When the reaction Zr(NMe2)4 → Zr(NMe2)3* + NMe2* (with further changes of bonds; Zr(NMe2)4 = tetrakis(dimethylamido)zirconium) on hydroxylated monoclinic ZrO2(-111), with 4.5 bridging OH per nm² (1.33 nm² cell) is calculated with r2SCAN+rVV10, the Zr-O distance at the transition state (a bond that the reaction forms) is 2.12 Å, the N-Zr distance at the transition state (a bond that the reaction forms) is 2.81 Å, the Zr-N distance at the transition state (a bond that the reaction breaks) is 2.90 Å and the lower bound on the transition state's imaginary frequency is 123 cm-1.